First-principles data

- Rb₂TiBrCl₅ (No. 107), uniaxial strain ∥ [110]: +1.5%: r2SCAN strain energy 0.188 meV atom⁻¹, σ_uniaxial (tensile > 0) 0.225 GPa
- Ga₆AlAs₆Sb (No. 160), -3% (11-20) biaxial strain: PBEsol strain energy 19.40 meV atom⁻¹, mean in-plane stress (negative in compression) -4.416 GPa
- SnSb₃ (No. 166), uniaxial strain ∥ [11-20]: -2%: SevenNet-l3i5 (machine-learned potential) strain energy 1.445 meV atom⁻¹, σ_uniaxial (tensile > 0) -0.719 GPa
- Ga₄B₃As₇ (No. 160), +1% (0001) biaxial strain: r2SCAN strain energy 2.275 meV atom⁻¹, mean in-plane stress (negative in compression) 1.915 GPa
- TiNi₅ (No. 65), +1.5% (001) biaxial strain: MEAM (force field) strain energy 4.553 meV atom⁻¹, mean in-plane stress (negative in compression) 4.086 GPa
- antiperovskite Ti₃InN, +1% (001) biaxial strain: r2SCAN strain energy -1.658 meV atom⁻¹, mean in-plane stress (negative in compression) -0.365 GPa
- C₄H₂₀Cl₆Ir₂O₆ (No. 2), uniaxial strain ∥ [100]: -3%: rVV10 strain energy 0.868 meV atom⁻¹, σ_uniaxial (tensile > 0) -0.824 GPa
- LiNbCoAl (No. 216), uniaxial strain ∥ [110]: -2.4%: PET-OMat-S (machine-learned potential) strain energy 5.668 meV atom⁻¹, σ_uniaxial (tensile > 0) -5.630 GPa